| formula | space group | case | theory | remark | result |
|---|---|---|---|---|---|
| SiF4 | I-43m | at 2 GPa | LDA | - | minimum optical phonon frequency ω_min at the Γ point (imaginary modes negative) 189.8 cm-1 |
| ZnHg₂Cd₂S₅ | #160 | - | HSE06 | - | formation energy from the elements -0.59 eV per atom |
| ScTlF₆ | #148 | pressurized to 10 GPa | LDA | - | V/N 11.6 Å3/atom |
| SnAg₂H₆ | #164 | - | r2SCAN | without LO-TO splitting | maximum zone-center phonon frequency (no LO-TO splitting) 1722 cm-1 |
| Bi₄SnSe₇ | #164 | - | LDA | - | V/N 27.0 Å3/atom |
| AlGaInN₃ | #156 | pressurized to 10 GPa | PBEsol | - | minimum optical phonon frequency ω_min at the Γ point (imaginary modes negative) 86.37 cm-1; orientation-averaged phonon thermal conductivity at room temperature 76.35 W/m·K; basal-plane (⊥ c) lattice thermal conductivity at room temperature 92.95 W/m·K; c-axis lattice thermal conductivity at room temperature 43.15 W/m·K; average κ_L at room temperature (isotopically pure) 78.97 W/m·K |
| HfCd₂O₄ | #12 | - | PBEsol | - | V/N 13.4 Å3/atom |
| Nb₄V | #12 | - | PET-OMat-S (machine-learned potential) | - | formation energy from the elements 0.05 eV per atom |
| Zn₃Cd₃SeTe₅ | #156 | under uniaxial strain of +3% in the [0001] direction, other dimensions fixed | HSE06 | - | calculated min. direct gap 1.039 eV; elastic strain energy 7.275 meV per atom; uniaxial stress (tension positive) 2.445 GPa |
| AgZn3 | I4/mmm | on the lattice of PdZn3 | HSE06 | - | electronic DOS in a window of about ±0.2 eV centered on the Fermi energy 0.219 states/eV per atom |
| Al₂Ni₃Co | #10 | - | MACE-MPA-0 (machine-learned potential) | - | shear modulus (VRH average) 71.95 GPa; Young's modulus (Voigt–Reuss–Hill average) 188.8 GPa; ν_VRH 0.312; polycrystalline longitudinal elastic wave velocity v_l 6.181 km s⁻¹; polycrystalline transverse sound velocity 3.231 km s⁻¹; Debye characteristic temperature from elastic data 475.3 K |
| AlGaZnS₂O₂ | #5 | under biaxial strain of +1% in the (001) plane | HSE06 | - | a-axis lattice constant 6.836 Å; unit-cell parameter b 9.395 Å; unit cell dimension c 4.888 Å; theoretical density 3.637 g/cm^3; mean distance to the closest neighbouring atom 1.971 Å; minimum first-shell coordination distance d_min of Al 1.780 Å |